Computed values

crystal & space group & functional & result \\
\hline
TlLiRbSe$_2$ & C2/m, #12 & r2SCAN+rVV10 & mean Bader effective charge Q$_B$ of Rb 0.81 e; mean Bader effective charge Q$_B$ of Li 0.89 e; mean Bader effective charge Q$_B$ of Tl 0.49 e; mean Bader effective charge Q$_B$ of Se -1.10 e \\
NpLaLiO$_5$ & C2/c, #15 & r2SCAN+U & formation enthalpy -3.13 eV/atom \\